hybrid DFT (HSE06) gives trigonal HgMg2S2Se (#156) a theoretical smallest direct gap of 2.037 eV.